We ran r2SCAN50 on Cd2Hg2Mg3Zn3Se10 (space group Pm) and found that its onset energy of strong light absorption (abs. coeff. 10/μm) is 4.352 eV, its 589 nm reflectivity is 15.09 %, its index of refraction n for 589 nm light is 2.270, its imaginary part of the refractive index at 589 nm is 0.000 and its index of refraction n for 193 nm light is 2.691.
We ran DSH on RhAsS (space group P213) and found that its onset energy of strong light absorption (abs. coeff. 10/μm) is 2.278 eV, its 589 nm reflectivity is 45.57 %, its index of refraction n for 589 nm light is 5.153, its imaginary part of the refractive index at 589 nm is 0.073, its index of refraction n for 193 nm light is 1.624 and its imaginary part of the refractive index at 193 nm is 2.689.
We ran HSE06 on Ru2OsP12 (space group P1) and found that its onset energy of strong light absorption (abs. coeff. 10/μm) is 2.531 eV, its 589 nm reflectivity is 38.14 %, its index of refraction n for 589 nm light is 4.230, its imaginary part of the refractive index at 589 nm is 0.013, its index of refraction n for 193 nm light is 2.574 and its imaginary part of the refractive index at 193 nm is 3.044.
We ran PBEsol on Hg2Be3Se3Te2 (space group Cm) and found that its onset energy of strong light absorption (abs. coeff. 10/μm) is 1.974 eV, its 589 nm reflectivity is 34.99 %, its index of refraction n for 589 nm light is 3.768, its imaginary part of the refractive index at 589 nm is 0.671, its index of refraction n for 193 nm light is 1.777 and its imaginary part of the refractive index at 193 nm is 2.375.
As measured, BP (F-43m) has a refractive index of 3.3 (at 496 nm, 298 K, Brewster angle). We ran MGGAC on zincblende boron phosphide (space group F-43m) and found that its onset energy of strong light absorption (abs. coeff. 10/μm) is 4.242 eV, its 589 nm reflectivity is 24.05 %, its index of refraction n for 589 nm light is 2.925, its imaginary part of the refractive index at 589 nm is 0.000, its index of refraction n for 193 nm light is 5.233 and its imaginary part of the refractive index at 193 nm is 1.862.
When Ag6AsPO8 (space group R3) is calculated with HLE16, the onset energy of strong light absorption (abs. coeff. 10/μm) is 4.304 eV, the 589 nm reflectivity is 8.068 %, the index of refraction n for 589 nm light is 1.793, the imaginary part of the refractive index at 589 nm is 0.001, the index of refraction n for 193 nm light is 1.881 and the imaginary part of the refractive index at 193 nm is 0.405.
We ran MS-B86bl on Si8P7N (space group Cm) and found that its onset energy of strong light absorption (abs. coeff. 10/μm) is 1.824 eV, its 589 nm reflectivity is 36.67 %, its index of refraction n for 589 nm light is 3.899, its imaginary part of the refractive index at 589 nm is 0.791, its index of refraction n for 193 nm light is 1.753 and its imaginary part of the refractive index at 193 nm is 2.703.
We ran GW (G₀W₀@r2SCAN) on InAlGa3Sb5 (space group Cm) and found that its onset energy of strong light absorption (abs. coeff. 10/μm) is 2.098 eV, its 589 nm reflectivity is 39.80 %, its index of refraction n for 589 nm light is 4.362, its index of refraction n for 193 nm light is 0.994 and its imaginary part of the refractive index at 193 nm is 2.582.
We ran SCAN+rVV10 on CaAgAuSiS4 (space group C2) and found that its onset energy of strong light absorption (abs. coeff. 10/μm) is 2.955 eV, its 589 nm reflectivity is 21.98 %, its index of refraction n for 589 nm light is 2.765, its imaginary part of the refractive index at 589 nm is 0.036, its index of refraction n for 193 nm light is 2.210 and its imaginary part of the refractive index at 193 nm is 1.673.
We ran r²SCAN on HfGe3O8 (space group P2) and found that its onset energy of strong light absorption (abs. coeff. 10/μm) is 5.036 eV, its 589 nm reflectivity is 12.31 %, its index of refraction n for 589 nm light is 2.081, its imaginary part of the refractive index at 589 nm is 0.000, its index of refraction n for 193 nm light is 2.542 and its imaginary part of the refractive index at 193 nm is 0.514.
We ran HSE06 on NaCuCd4In2S8 (space group Amm2) and found that its onset energy of strong light absorption (abs. coeff. 10/μm) is 2.874 eV, its 589 nm reflectivity is 22.50 %, its index of refraction n for 589 nm light is 2.785, its imaginary part of the refractive index at 589 nm is 0.218, its index of refraction n for 193 nm light is 2.722 and its imaginary part of the refractive index at 193 nm is 1.297.
We ran r²SCAN on aluminum-site arsenic (As_Al) in rhombohedral perovskite BiAlO3 (1 in every 8 substituted) and found that its onset energy of strong light absorption (abs. coeff. 10/μm) is 4.036 eV, its 589 nm reflectivity is 17.94 %, its index of refraction n for 589 nm light is 2.470, its imaginary part of the refractive index at 589 nm is 0.000, its index of refraction n for 193 nm light is 2.395 and its imaginary part of the refractive index at 193 nm is 1.763.
We ran r2SCAN+D4 on Li2AgPSe4 (space group I-42m) and found that its onset energy of strong light absorption (abs. coeff. 10/μm) is 2.297 eV, its 589 nm reflectivity is 26.20 %, its index of refraction n for 589 nm light is 3.094, its imaginary part of the refractive index at 589 nm is 0.096, its index of refraction n for 193 nm light is 2.238 and its imaginary part of the refractive index at 193 nm is 0.960.
Experimentally, GaN (P63mc) has a refractive index of 2.3 (wurtzite, at 1550 nm). We ran PBEsol on gallium(III) nitride and found that its onset energy of strong light absorption (abs. coeff. 10/μm) is 3.481 eV, its 589 nm reflectivity is 21.18 %, its index of refraction n for 589 nm light is 2.703, its imaginary part of the refractive index at 589 nm is 0.074 and its index of refraction n for 193 nm light is 2.907.
When BaAlSiH (space group P3m1) is calculated with SCAN, the onset energy of strong light absorption (abs. coeff. 10/μm) is 1.556 eV, the 589 nm reflectivity is 43.35 %, the index of refraction n for 589 nm light is 4.577, the imaginary part of the refractive index at 589 nm is 1.101, the index of refraction n for 193 nm light is 0.872 and the imaginary part of the refractive index at 193 nm is 1.830.
When K2TlAgH4 (space group Imm2) is calculated with PBEsol, the onset energy of strong light absorption (abs. coeff. 10/μm) is 2.007 eV, the 589 nm reflectivity is 41.69 %, the index of refraction n for 589 nm light is 4.452, the imaginary part of the refractive index at 589 nm is 0.903, the index of refraction n for 193 nm light is 1.142 and the imaginary part of the refractive index at 193 nm is 1.104.
We ran PBEsol on Ag2Al2SSe3 (space group C2) and found that its onset energy of strong light absorption (abs. coeff. 10/μm) is 2.853 eV, its 589 nm reflectivity is 25.18 %, its index of refraction n for 589 nm light is 3.003, its imaginary part of the refractive index at 589 nm is 0.180, its index of refraction n for 193 nm light is 2.163 and its imaginary part of the refractive index at 193 nm is 2.028.
We ran rMGGAC on B2CSe (space group I-42d) and found that its onset energy of strong light absorption (abs. coeff. 10/μm) is 4.561 eV, its 589 nm reflectivity is 23.11 %, its index of refraction n for 589 nm light is 2.852, its imaginary part of the refractive index at 589 nm is 0.002, its index of refraction n for 193 nm light is 4.118 and its imaginary part of the refractive index at 193 nm is 2.196.
When CuAgHgSiSe2Te2 (space group Aem2) is calculated with HSE06, the onset energy of strong light absorption (abs. coeff. 10/μm) is 2.135 eV, the 589 nm reflectivity is 33.51 %, the index of refraction n for 589 nm light is 3.697, the imaginary part of the refractive index at 589 nm is 0.424, the index of refraction n for 193 nm light is 2.044 and the imaginary part of the refractive index at 193 nm is 1.798.
When Th3As4 (space group I-43d) is calculated with r²SCAN, the onset energy of strong light absorption (abs. coeff. 10/μm) is 1.165 eV, the 589 nm reflectivity is 42.69 %, the index of refraction n for 193 nm light is 1.833 and the imaginary part of the refractive index at 193 nm is 2.661.
We ran TPSS on sodium thiophosphate (space group Pmn21) and found that its onset energy of strong light absorption (abs. coeff. 10/μm) is 4.273 eV, its 589 nm reflectivity is 11.38 %, its index of refraction n for 589 nm light is 2.018, its imaginary part of the refractive index at 589 nm is 0.000, its index of refraction n for 193 nm light is 1.933 and its imaginary part of the refractive index at 193 nm is 0.923.
We ran mBJ on MgAg2GeSe4 (space group C2) and found that its onset energy of strong light absorption (abs. coeff. 10/μm) is 2.209 eV, its 589 nm reflectivity is 24.96 %, its index of refraction n for 589 nm light is 2.969, its imaginary part of the refractive index at 589 nm is 0.269, its index of refraction n for 193 nm light is 2.533 and its imaginary part of the refractive index at 193 nm is 1.707.
We ran TASK on SrHfO3 (space group P4/mbm) and found that its onset energy of strong light absorption (abs. coeff. 10/μm) is 6.087 eV, its 589 nm reflectivity is 9.526 %, its index of refraction n for 589 nm light is 1.893, its imaginary part of the refractive index at 589 nm is 0.000, its index of refraction n for 193 nm light is 2.424 and its imaginary part of the refractive index at 193 nm is 0.330.
When CsRb2Au3SbAs (space group Cm) is calculated with r2SCAN0, the onset energy of strong light absorption (abs. coeff. 10/μm) is 2.978 eV, the 589 nm reflectivity is 25.50 %, the index of refraction n for 589 nm light is 3.040, the imaginary part of the refractive index at 589 nm is 0.000, the index of refraction n for 193 nm light is 1.304 and the imaginary part of the refractive index at 193 nm is 1.639.
We ran PBEsol on MgYGaS4 (space group Imma) and found that its onset energy of strong light absorption (abs. coeff. 10/μm) is 2.680 eV, its 589 nm reflectivity is 25.12 %, its index of refraction n for 589 nm light is 3.004, its imaginary part of the refractive index at 589 nm is 0.116, its index of refraction n for 193 nm light is 2.443 and its imaginary part of the refractive index at 193 nm is 1.859.
We ran r²SCAN on Lu4Te3S3O (space group C2) and found that its onset energy of strong light absorption (abs. coeff. 10/μm) is 1.877 eV, its 589 nm reflectivity is 34.26 %, its index of refraction n for 589 nm light is 3.452, its imaginary part of the refractive index at 589 nm is 1.089, its index of refraction n for 193 nm light is 2.083 and its imaginary part of the refractive index at 193 nm is 1.882.
We ran DD-r2SCANH on Ga2Al3P5 (space group Cm) and found that its onset energy of strong light absorption (abs. coeff. 10/μm) is 3.993 eV, its 589 nm reflectivity is 24.32 %, its index of refraction n for 589 nm light is 2.946, its imaginary part of the refractive index at 589 nm is 0.000, its index of refraction n for 193 nm light is 2.291 and its imaginary part of the refractive index at 193 nm is 2.927.
When CsRbLiSb (space group P21/m) is calculated with PBE0, the onset energy of strong light absorption (abs. coeff. 10/μm) is 2.725 eV, the 589 nm reflectivity is 20.62 %, the index of refraction n for 589 nm light is 2.664, the imaginary part of the refractive index at 589 nm is 0.001, the index of refraction n for 193 nm light is 1.009 and the imaginary part of the refractive index at 193 nm is 1.115.
We ran HSE06+D3 on TeSeO4 (space group Pmc21) and found that its onset energy of strong light absorption (abs. coeff. 10/μm) is 5.226 eV, its 589 nm reflectivity is 11.14 %, its index of refraction n for 589 nm light is 2.002, its imaginary part of the refractive index at 589 nm is 0.000, its index of refraction n for 193 nm light is 2.299 and its imaginary part of the refractive index at 193 nm is 1.160.
We ran r²SCAN on copper-site gallium (Ga_Cu) in FrCuF3 (space group I4/mcm) (1 in every 6 substituted) and found that its onset energy of strong light absorption (abs. coeff. 10/μm) is 0.334 eV, its 589 nm reflectivity is 0.615 %, its index of refraction n for 589 nm light is 1.167, its imaginary part of the refractive index at 589 nm is 0.032, its index of refraction n for 193 nm light is 1.783 and its imaginary part of the refractive index at 193 nm is 0.152.
When HfTi2S6 (space group C2/m) is calculated with HSE06+D3(BJ), the onset energy of strong light absorption (abs. coeff. 10/μm) is 1.734 eV, the 589 nm reflectivity is 38.71 %, the index of refraction n for 589 nm light is 4.032, the imaginary part of the refractive index at 589 nm is 0.997, the index of refraction n for 193 nm light is 1.873 and the imaginary part of the refractive index at 193 nm is 1.662.
We ran DSH on CoRhAs2S2 (space group P21) and found that its onset energy of strong light absorption (abs. coeff. 10/μm) is 2.319 eV, its 589 nm reflectivity is 43.65 %, its index of refraction n for 589 nm light is 4.894, its imaginary part of the refractive index at 589 nm is 0.031, its index of refraction n for 193 nm light is 1.828 and its imaginary part of the refractive index at 193 nm is 2.782.